Calculated properties

gaseous Ta(NMe2)4 (name: tetrakis(dimethylamido)tantalum) was studied in ωB97M-V//ωB97X-D3(BJ) (remark: the ion is at best metastable), where its Ta 5d contribution to the orbital occupied by the extra electron at the optimized anion geometry equals 68 %, its Ta 6s contribution to the orbital occupied by the extra electron at the optimized anion geometry equals 28 % and its RMS orbital radius of the additional electron in the relaxed negative ion equals 1.8 Å.